DFT results

We ran r²SCAN on triclinic Gd3NbO7 (No. 2) and found that its vibrational free energy (50 K) is 58 meV/atom, its vibrational free energy (100 K) is 56 meV/atom, its vibrational free energy (200 K) is 45 meV/atom, its vibrational free energy (298 K) is 26 meV/atom, its vibrational free energy (600 K) is -71 meV/atom and its vibrational free energy (1000 K) is -256 meV/atom. We ran r²SCAN on tetragonal CaSnO2S (No. 99) and found that its largest shear thickness coupling k2 is 2.7 %, its largest clamped film e31f is 0.26 C/m² and its largest harvesting figure is 0.71 GPa. When monoclinic MoOF4 (No. 14) is calculated with r²SCAN+rVV10 and r²SCAN, the strongest infrared line is 697 cm-1, the strongest infrared line's intensity is 310 km/mol, the total infrared intensity is 1767 km/mol and the highest polar longitudinal frequency is 1092 cm-1. When hexagonal BaIr2In9 (No. 191) is calculated with PBEsol + SOC, the electron phonon coupling lambda is 0.21, the three lowest branches share of lambda is 23 %, the superconducting temperature is 0.00 K, the superconducting temperature anisotropic is 0.00 K, the Sommerfeld coefficient with phonon enhancement is 5.5 mJ/(K² mol of formula units) and the states of both spins at Fermi level is 0.16 per eV per atom.